First-principles data

[DFT-LDA] 4Hc-Se2Ta, Si_Se center (site 2 of 4), 12.5% Si-doped: near-Fermi-level density of states (DOS, window half-width ≈ 0.4 eV) = 0.580 states/eV per atom
[GAM] tetragonal AlPt3 (P4/mbm, No. 127): near-Fermi-level density of states (DOS, window half-width ≈ 0.4 eV) = 0.591 states/eV per atom